{"formula": "F_i migration along the (101) twin boundary of C54-phase TiSi₂", "case": "with a the shortest axis and c the longest", "xc": "r2SCAN meta-GGA", "remark": "not checked against measurements; some host atoms leave their sites in the lowest form", "lowest-direction migration energy relative to bulk [eV]": 0.53, "migration barrier in the easiest direction minus the bulk's, plus the segregation energy [eV]": 0.20}
{"formula": "indium gallium oxide (amorphous, 1 In per 2 Ga)", "case": "O atom (bonded to 1 In and 3 Ga; 3.17 Å from the defect) at an O vacancy holding one H (charge +1; as H on metal; the missing O was bonded to 2 Ga; nearest metals Ga at 1.8 Å, Ga at 2.0 Å, Ga at 2.7 Å, In at 3.3 Å and In at 3.6 Å)", "xc": "HSE06 on r2SCAN geometries", "remark": "such values missed their lab check; a learned potential made the glass; the sign means little, as η is near 1", "nuclear quadrupole coupling constant C_Q of ¹⁷O [MHz]": -3.71}
{"formula": "α-cristobalite SiO₂(101) surface with 4.9 single silanol groups/nm²", "case": "reaction O-H* + Ta(NtBu)(NMe2)3 → O-Ta(NtBu)(NMe2)2* + HNMe2 (first ligand exchange), 1.63 nm² cell", "xc": "transition-state theory on r2SCAN+rVV10", "remark": "this method missed its lab check on barriers; a barrierless path may exist; a lower path may exist", "log10(k/s⁻¹) from the adsorbed state at 100 °C": 11.8, "log10(k/s⁻¹) from the adsorbed state at 200 °C": 11.9, "log10(k/s⁻¹) from the adsorbed state at 300 °C": 12.0, "log10(k/s⁻¹) from the adsorbed state at 400 °C": 12.1}
{"formula": "GaN(0001), with three Cl for every four top Ga atoms", "case": "one impact of a neutral 50 eV Ar atom, incident along the normal, on a line that passes 1.65 Å from Cl 1.8 Å above the top and 1.91 Å from Cl 1.8 Å above the top, slab at 0 K, at the moment of the greatest force on the projectile", "xc": "r2SCAN+rVV10 on r2SCAN geometries", "remark": "not checked against measurements; one trajectory, not a mean", "E_pot − E_pot(slab at rest, projectile at ∞) [eV]": 24.90}